Calculated properties

When a surface Hf atom (bonded to 4 F and 4 O; 2.2 Å below the adsorbate-free surface's top heavy atom; one of 2 alike) beside intact adsorbed CoCp(CO)2 on F-terminated m-HfO₂(1̄11) (18.3 F nm⁻²) (0.76 nm⁻² coverage) is calculated with HSE06 ΔSCF on r2SCAN+rVV10 geometries (remark: its lab check passed, but had no case like this; the surface is metastable, as it has a lower form; its calibration, in a metal, may not carry over; a bond of the surface opens; less sure, as electrons probably drifted into a level that the hole pulls down; less sure for a transition metal in a compound), the BE(Hf 4f7/2) relative to E_vac of the surface prior to adsorption (single-line experimental calibration) is 24.80 eV.
We ran r2SCAN on diffusion of the pair of substitutional P and a vacancy on Si sites along the coincidence interface of tetragonal WSi2(110) with Ti-terminated TiN(111) (matched at 4:9 surface cells, rotated by 0.2°, TiN strained by 1.2% and 0.4%) (remark: this method missed its lab check; an idealized interface) and found that its ΔEm ([1̄11]) is 2.71 eV, its in-plane diffusion barrier ⊥ [1̄11] is 2.71 eV, its lowest activation energy for migration along the boundary minus that in the bulk is 1.73 eV and its migration barrier in the easiest direction minus the bulk's, plus the segregation energy is 0.47 eV.
We ran TASK on r2SCAN geometries on Si-doped InAlP₂ (P-4m2, 1.4×10²¹ cm⁻³, 12.5% of In sites substituted) (ordered alloy, neutral dopants in a periodic supercell, undoped r2SCAN lattice parameters, without SOC) (remark: not checked against measurements; the band is ill-defined at some k-points; the Fermi level is uncertain; the sampled k-points may miss some valleys) and found that its EF − EC is 0.300 eV.
We ran PBEsol on a single Sb adatom on uncoated InP(110) (prior to any reaction with the substrate) (remark: the same calculation in r2SCAN+rVV10 missed its lab check) and found that its single-atom adsorption strength relative to the gas-phase atom (higher = more strongly bound) is 2.25 eV.
When one triplet O2 molecule in amorphous TiSi2O6 (at one cell's lowest site, centred 3.09 Å from the nearest atom of the undisturbed glass, closest contact O to O 3.04 Å) is calculated with PBE0-D3(BJ) on r2SCAN+rVV10 geometries (remark: not checked against measurements; a learned potential made the glass; the search can miss sites where the gas takes an electron or reacts), the solution energy (relative to the free gas, negative if bound) is -0.25 eV.
When atomic Cl adsorbed on Si-terminated MnP-type RhSi(011) (axes b < a < c) precovered with 8.8 Cl per nm² (supercell area of 1.58 nm²) is calculated with rev-vdW-DF2, the nearest surface Rh distance from adsorbate Cl is 2.44 Å.
When a C atom (in C4H10AlO; bonded to 3 H and Al) of the adsorbed product of the step O-H* + AlMe2(OiPr) → O-AlMe(OiPr)* + CH4 on chlorinated α-Al₂O₃(0001), with 5.1 terminal Cl and 5.1 bridging OH per nm² (0.73 nm⁻² coverage) is calculated with r2SCAN ΔSCF on r2SCAN+rVV10 geometries (remark: its lab check passed, but had no case like this; the product may have lower forms), the BE(C 1s) relative to E_vac of the surface prior to adsorption (single-line experimental calibration) is 289.60 eV.
We ran RPBE on an ordered alloy with Ca on 1 of 16 W sites in W (Im-3m) (neutral W15Ca cell of symmetry Pm-3m) and found that its mean lattice parameter ⟨a⟩ (host-cell basis) is 3.217 Å.
We ran r2SCAN on a Zn atom (bonded to 4 O; 2.43 Å from the defect) at interstitial H (charge -1; as a hydroxyl; nearest metals Zn at 2.4 Å, Zn at 2.4 Å, Zn at 2.4 Å, Zn at 2.4 Å and In at 2.5 Å) in In-Zn-O in the amorphous phase (In:Zn at. ratio 1:2) (remark: such values missed their lab check; a learned potential made the glass; it may ionize in a larger cell; metals trap two of the electrons, and in HSE06 such forms are almost never as stable as charge +1) and found that its nuclear quadrupole coupling constant C_Q of ⁶⁷Zn is 21.8 MHz and its quadrupolar asymmetry parameter ηQ is 0.50.
When one impact of a neutral 50 eV Ar atom on Mo(110)-(2×1)-O, 0.5 ML O in threefold hollow sites (incident at 75° from the normal, on a line that passes 1.74 Å from O 1.1 Å above the top and 1.92 Å from O 1.1 Å above the top, slab at 0 K, at the moment of the greatest force on the projectile) is calculated with PBEsol on r2SCAN geometries (remark: not checked against measurements; one trajectory, not a mean), the potential energy V (zero for the slab at rest with the projectile far away) is 6.79 eV.
When magnesium incorporated on the silicon sublattice adjacent to gallium incorporated on the silicon sublattice in 4H-silicon carbide (P6₃mc, no. 186) (4H polytype, charge -1, spin 1, on the hexagonal site of Si and the quasi-cubic site of Si, about C1 symmetry, nucleus: Si with 4 C at 1.85 to 1.89 Å, 3.76 Å from the atom with the most spin) is calculated with r2SCAN on HSE06 geometries (remark: the ground state is unsure; the isotropic part lacks core polarization), the isotropic HFCC of ²⁹Si is 13.2 MHz and the A_dip(²⁹Si) (A∥ = A_iso + 2A_dip) is 0.36 MHz.
When 12.5 cat% La-doped polar orthorhombic HfO₂ (Pca21) with charge-compensating vacancies on 3.12% of the oxygen sites and dopants sequentially filling neighboring cation layers perpendicular to the c axis (σ = 0, Hf₂₈La₄O₆₂ supercell) is calculated with HSE06 (remark: not checked against measurements; the polar phase is strongly distorted), the theoretical band gap (counting any defect levels) is 5.39 eV.
When gaseous SnH2(NCMe) (name: (acetonitrile)dihydridotin) is calculated with binary-encounter-Bethe (BEB) theory on G0W0 levels//ωB97X-D3(BJ) (remark: not checked against measurements), the position of the maximum in the electron ionisation cross-section is 60 eV.
When the reaction SiHCl3* → SiHCl2* + Cl* on Si-terminated C54-TiSi2(111) precovered with 10.3 Cl per nm² (1.36 nm² cell) is calculated with r2SCAN+rVV10//rev-vdW-DF2 (remark: the same calculation in rev-vdW-DF2 missed its lab check on clean surfaces' barriers; the layer has a lower arrangement that the search missed; the surface itself rearranges; counts from the reactant's rearranged layer; the top may be too high, as its layer is in a higher form than the reactant's; may include a further rebuilding of the surface; the clean surface's value is doubtful), the change in transition-state energy from the clean surface, with both energies relative to the gas is 1.79 eV.
We ran PBEsol on vacancy-compensated La-doped HfO₂ (monoclinic, P21/c) with 6.25% La on cation sites and 1.56% vacancies on O sites (film constrained in plane to the (001) net of the polar phase, biaxially strained by +1%, own lowest-energy orientation, alloy modeled by one Hf₃₀La₂O₆₃ SQS) (remark: not checked against measurements) and found that its total energy difference with respect to the Pca2_1 ferroelectric film is -31.5 meV per formula unit.
When the etch step (*Ge)(*Si)GeCl2 + HCl(g) → (*Ge)GeCl3 + *SiH (HCl breaking the Ge-Si back bond; once the site has reacted with 1 HCl) on Si₀.₅Ge₀.₅(100)-2×1 with one Cl saturating the dangling bond of each dimer atom (the Ge atom with initial neighbours Cl 2.17 Å, Cl 2.18 Å, Si 2.41 Å, Ge 2.45 Å, cleaving its 2.41 Å bond, 1.22 nm² slab cell) is calculated with r2SCAN+rVV10 (remark: includes the strain of a crowded layer; its k-points omit Γ, so the gap may be too wide; one random arrangement of the alloy), the energy of the highest occupied state of the initial slab, referenced to vacuum is -6.32 eV and the LUMO level of the slab before the etch step (E_vac = 0) is -4.79 eV.
When P substituting for In near the interface of Al₂O₃ with In-terminated InP(001) (depth 0.9 Å into InP from interface 1 (top cation-terminated InP(001)/Al₂O₃ interface), bonded to 2 O and 2 P) is calculated with HSE06 (remark: one site in one model; one charge is only metastable; includes a wider rearrangement of the stack; not converged with the cell's size; this method missed its lab check), the 0/-1 CTL relative to the InP VBM is 1.73 eV, the distance below the InP CBM of the Fermi level at which charge states 0 and -1 have equal formation energy is -0.41 eV, the thermodynamic charge-state transition energy (0/-1) measured from the valence band top of amorphous Al₂O₃ is 3.45 eV, the depth of the (0/-1) defect level below the conduction band edge of amorphous Al₂O₃ is 1.99 eV, the -1/-2 CTL relative to the InP VBM is 1.90 eV and the distance below the InP CBM of the Fermi level at which charge states -1 and -2 have equal formation energy is -0.58 eV.
We ran optB88-vdW on rev-vdW-DF2 geometries on an ordered monolayer of the amine C18H39N (R-NH2 → RNH2*, R = octadecyl) on bare Ru(0001) substrate (coverage 3.97 molecules nm⁻², 1 per surface cell) (remark: this kind of calculation missed its lab check; such changes were mostly too negative; noisy by about 0.05 eV) and found that its work function shift ΔΦ on coating is -2.76 eV.
When a Ga atom (bonded to 4 O; 3.95 Å from the defect) at an O vacancy with one H 2.4 Å away (charge -1; as H on metal; the missing O was bonded to 2 Ga and 1 Zn; the metals nearest to the vacant site are Zn at 1.4 Å, Ga at 1.4 Å, Ga at 2.0 Å, Zn at 3.4 Å and Zn at 3.7 Å) in InGaZnO₄ (amorphous, quench rate = 3 K/ps) is calculated with HSE06 on r2SCAN geometries (remark: such values missed their lab check; a learned potential made the glass; it may ionize in a larger cell; metals trap two of the electrons, and in HSE06 such forms are almost never as stable as charge +1), the ⁷¹Ga C_Q is -9.3 MHz.
When the gas-phase ion-pair formation e⁻ + SiF3(NMe2) → SiF3⁻ + NMe2⁺ (rearranged) + e⁻ is calculated with B2GP-PLYP-D3(BJ)//ωB97X-D3(BJ) (remark: not checked against measurements), the thermochemical threshold at 0 K is 7.92 eV.
We ran PBEsol at r2SCAN's lattice on N on O's site next to a vacancy of O in α-SnO (P4/nmm) (charge -1, C1 but nearly C2 symmetry, local vibrational mode: the only one) (remark: its lab check passed, but had no case like this; may lie within the host's longitudinal optical band) and found that its ν_harm is 543 1/cm.
When a CaTiO₃-based perovskite alloy with 4 Sr on the Ca sublattice and 4 Hf on the Ti sublattice per 8 formula units (single stress-free SQS cell, P1) is calculated with r2SCAN+rVV10 (remark: not checked against measurements), the normalised weight w_O at the valence band edge is 0.97, the Ti-projected weight of the conduction band edge is 0.84, the Hf-projected weight of the conduction band edge is 0.07 and the O-projected weight of the conduction band edge is 0.06.
We ran optB88-vdW//rev-vdW-DF2 on the surface reaction Rh(CH₂CHCH₂)₃(ads) + H(ads) → Rh(CH₂CHCH₂)₂(ads) + CH₃CHCH₂(ads) on Rh(100) (remark: this method puts whole depositions too far uphill; a bond is so stretched that an adsorbate may be little more than its pieces) and found that its ΔrE for separately adsorbed species is -0.35 eV.
When a free-standing 0.64 nm diameter [10-10] nanowire of Pd2Al3 (P-3m1) (15 atoms per repeat, as Al9Pd6, 300 K, current along the wire) is calculated with PBEsol on rescaled r2SCAN geometries (remark: not checked against measurements; partly reconstructed from the ideal cut), the conductance in the ballistic limit is 3.28 G₀, the ballistic Landauer conductance per cross-sectional area G/A is 0.783 ×10¹⁵ S/m², the ballistic G/A as a fraction of the bulk value is 1.37 and the CRTA conductivity divided by the bulk value at identical τ is 0.766.